Calculated properties

Task: estimate the DFT (r2SCAN) result for the AlLaMg (011) surface (space group Imma).
Answer: electron work function 2.9 eV

Task: estimate the DFT (r2SCAN) result for the BaMnSi (001) surface (space group P4/nmm).
Answer: electron work function 1.9 eV

Task: estimate the DFT (r2SCAN) result for the AuMn$_3$N (111) surface (space group Pm$\bar{3}$m).
Answer: electron work function 4.6 eV

Task: estimate the DFT (PBE) result for the antiperovskite Ba$_3$OSn (211) surface.
Answer: electron work function 2.1 eV

Task: estimate the DFT (r2SCAN) result for the Al$_3$MoTi$_4$ (114) surface (space group I4/mmm).
Answer: electron work function 4.5 eV